DFT results

- underdense amorphous InGaZnO4 of density 5.53 g/cm³, O atom (bonded to 1 In and 2 Ga; 3.79 Å from the defect) at interstitial H (charge +1; as a hydroxyl; nearest metals Ga at 2.4 Å, Ga at 2.6 Å, Zn at 2.6 Å, Zn at 2.9 Å and Ga at 3.0 Å): LAK on r2SCAN geometries (remark: such values missed their lab check; a learned potential made the glass) ¹⁷O quadrupole coupling constant (C_Q) 4.77 MHz